Q: What does r2SCAN+rVV10//rev-vdW-DF2 give for atomic O on O-precovered Ru(0001) (5.0 O/nm²) (1.59 nm² cell) (remark: the same calculation in rev-vdW-DF2 missed its lab check on clean surfaces)?
A: The formation energy relative to H2O(g) and H2(g) is -0.14 eV.

Task: estimate the r²SCAN result for the P_N defect in ordered Sc0.125Al0.875N in Cm (an ordered alloy, on the 2a site with 4 Al neighbours at a mean 1.94 Å).
Answer: N_unpaired (q = +6) 0.0, N_unpaired (q = +1) 1 and N_unpaired (q = 0) 0.0